Calculated properties

r²SCAN molecular dynamics predicts that the recoil ejection of HfBr from the surface of Br-exchanged hydroxylated monoclinic HfO2(-111) slab with 2.3 terminal and 2.3 bridging OH nm⁻² and 3.1 Br nm⁻² in place of OH (single trajectory, E_recoil = 23.82 eV, HfBr with its bridging ligands kicked collectively along the outward normal, 5 Hf–O + 1 Hf–Br + 1 Br–Hf bonds to the surface, Hf depth 2.05 Å below the top atom, cell area 1.31 nm², 0 K, leaving fragment = kicked atoms + ligands still attached − any lost) has a spin moment integrated in the departing fragment's atomic spheres at 13.3 fs of 0.00 Bohr magnetons, a spin moment integrated in the departing fragment's atomic spheres at 25.3 fs of 0.00 Bohr magnetons, a spin moment integrated in the departing fragment's atomic spheres at 38.8 fs of 0.00 Bohr magnetons, a spin moment integrated in the departing fragment's atomic spheres at 55.3 fs of 0.00 Bohr magnetons, a spin moment integrated in the departing fragment's atomic spheres at 73.3 fs of 0.00 Bohr magnetons and a spin moment integrated in the departing fragment's atomic spheres at 94.3 fs of 0.00 Bohr magnetons.